Computed values

| compound | case | method | selenium–aluminum separation (3rd closest Al atom neighbouring Se or its initial position) [Å] | Se–Al bond-stretching force constant (3rd closest Al atom among the neighbours of Se and of its original site) [eV/Å²] | Se–Al distance (4th nearest Al among the neighbors of Se and of its original site) [Å] | radial force constant for the 4th shortest Se–Al contact (counting Al atoms neighbouring Se or its unrelaxed site) [eV/Å²] |
|---|---|---|---|---|---|---|
| alpha-Al$_2$O$_3$ | selenium dopant on an oxygen site (Se$_{O}$), +4 charge state, Se relaxes to an interstitial-like position next to the vacated site | HSE | 2.91 | 1.6 | 3.12 | 0.4 |